crystal, symmetry, system, method, remark, result
Ba4P2O(110), #64, film 13.0 angstroms in thickness, hybrid DFT (HSE06), -, computed E_g 1.40 eV
Mg2ScNbO6, #146, "Nb-site Sn (SnNb), 1 in every 4 substituted", DFT (r2SCAN), -, cell spin magnetic moment 1 μ_B; largest local magnetic moment (spin contribution) 0.115 μ_B
LaNiSi2(11-20), #166, film 5.9 angstroms in thickness, AM05, -, computed E_g 0.00 eV
TiRh2, Pnma, "(001) surface, 15.6 Å film", DFT-PBEsol, -, computed E_g 0.00 eV
Cs2TaBr2I4, C2/m, "K substituting for Cs, 1 in 8", DFT (r2SCAN), -, lattice constant a 10.88 Å; b 11.69 Å; c lattice constant 7.986 Å; ⟨d⟩ from the doped site to its 12 NNs 4.001 Å; volume change per atom -0.969 %
In2AlN2As, #156, "As-site Se (SeAs), 1 in every 4 substituted", DFT (r2SCAN), -, DOS within ~0.4 eV of E_F 0.064 states/eV per atom
FeNiCu2(110), #99, film 5.3 angstroms in thickness, DFT (LDA), -, E_vac − E_F 4.77 eV
Ca3Ir2Ga, R-3c, "neutral Ir vacancy, 24-atom cell, from the pure elements", TM, doubtful: it includes the strain energy of another functional's geometry, formation energy 0.93 eV